At the DFT-LDA level, Co-site Pb in CoKO2 (Cmme, #67) (substituted fraction x = 1/8) shows a total magnetic moment per cell of 3 Bohr magnetons and a max. atomic spin moment m_s of 2.227 Bohr magnetons. At the DFT (PBEsol) level, Sb-site Te (site 2 of 6) in Al5GaSb6 (Cm, #8) (with 16.7% tellurium) shows a unit-cell edge length a of 18.59 angstrom, a unit-cell parameter b of 4.440 angstrom, a unit cell dimension c of 8.872 angstrom, an average of the 4 shortest interatomic distances from the doping site of 2.734 angstrom and a change in average atomic volume of 1.201 %. At the PBE+D3(BJ) level, neutral Cu at an interstitial site in 2H-Se2W (P63/mmc, #194) (24-atom simulation cell, Se-rich chemical potentials) shows a defect formation enthalpy ΔH_f of 2.07 eV. At the PET-OMat-S (machine-learned potential) level, a (110)-oriented surface of FeV (Pm-3m, #221) (10.2-Å-thick slab) shows a specific surface energy of 2.39 J m-2. At the r2SCAN meta-GGA level, a (010)-oriented surface of ordered In0.8Ga0.2As0.4Sb0.6 (Cm, #8) (6.7-Å-thick slab) shows an ionisation energy of 4.91 eV. According to DFT (PBEsol), Zn3SiGe2N6 (C2/m) (remark: doubtful) has an average ε_∞ of 7.957 and a mean long-wavelength refractive index of 2.821. According to r²SCAN+rVV10, In-site Pb (site 4 of 4) in BiIn2Pd2 (P3m1, #156) (with 25% lead) has an electronic density of states near the Fermi level (within about 0.4 eV) of 0.423 states/eV per atom. At the SevenNet-0 (machine-learned potential) level, a (110)-oriented surface of O2Sn (I-42d, #122) (6.2-Å-thick slab) shows a specific surface energy of 0.35 J m-2. At the DFT-LDA level, the (11-20) surface of CrSi (P63/mmc) (8.3 Å film) shows a max. atomic spin moment m_s of 2.233 Bohr magnetons. At the DFT (PBE) level, the (010) surface of InGaN2 (Cm) (6.8 Å film) shows an E_vac − E_CBM of 4.65 eV. According to RPBE, the (11-20) surface of Ga2AlP2As (P3m1) (7.8 Å film) has an ionisation energy of 5.20 eV. According to DFT (PBE), a (11-20)-oriented surface of WC-type NNb (7.3-Å-thick slab) has an electronic density of states near the Fermi level (within about 0.2 eV) of 0.546 states/eV per atom. According to DFT-LDA, a (11-20)-oriented surface of CHfTi (R3m, #160) (7.9-Å-thick slab) has an electronic density of states near the Fermi level (within about 0.2 eV) of 0.916 states/eV per atom. At the revPBE level, the (100) surface of beta-tin-type InSb (I-4m2) (14.9 Å film) shows a DOS at the Fermi level of 0.529 states/eV per atom. According to MACE-MPA-0 (machine-learned potential), In-site Si (site 1 of 2) in ordered In0.5Ga0.5P (P3m1, #156) (substituted fraction x = 1/8) has a substitution energy of 0.39 eV. According to DFT (PBE), a neutral Pt vacancy in HfPtSi (F-43m) (24-atom cell) has a calculated widest band gap in the vicinity of the Fermi level of 0.632 eV and a calculated ε(lowest unoccupied) − ε(highest occupied) of 0.632 eV. According to HSE06@PBE, a (11-20)-oriented surface of Bi2CaMg2 (P-3m1, #164) (4.7-Å-thick slab) has a calculated band gap of 1.69 eV. At the DFT-LDA level, a (010)-oriented surface of AsFe2S2Sb (Pc, #7) (11.6-Å-thick slab) (remark: doubtful) shows an E_vac − E_CBM of 4.70 eV. At the PET-OMat-S+D3(BJ) (machine-learned potential) level, a neutral vacancy on the Hf sublattice in HfSe4Sn (P-3m1, #164) (24-atom supercell, referenced to the pure elements) shows a defect formation enthalpy ΔH_f of 6.96 eV. At the DFT-LDA level, a (010)-oriented surface of orthorhombic SbZn (Pbca, #61) (3.9-Å-thick slab) shows an E_vac − E_CBM of 3.67 eV. At the PET-OMat-S (machine-learned potential) level, neutral H at an interstitial site in AlGaInN3 (P3m1, #156) (24-atom supercell, referenced to the pure elements) shows a defect formation enthalpy ΔH_f of 1.31 eV. According to r2SCAN meta-GGA, a neutral vacancy on the Ru sublattice in Al2Ru (I4/mmm, #139) (27-atom simulation cell, Ru-rich chemical potentials) has a defect formation enthalpy ΔH_f of 3.24 eV. According to PBE+D3(BJ), a neutral vacancy on the Cl sublattice (site 1 of 2) in AlCl3 (C2/m, #12) (32-atom supercell at -1.5% equibiaxial strain parallel to (001), Al-rich growth conditions) has a defect formation enthalpy ΔH_f of 1.82 eV. At the HSE06 hybrid DFT level, a (11-20)-oriented surface of BiSb (R3m, #160) (11.1-Å-thick slab) (remark: doubtful: the step to a band edge, which was taken from another method's bands, may not hold here) shows a calculated smallest valence-to-conduction band gap at the same k-point of 0.414 eV.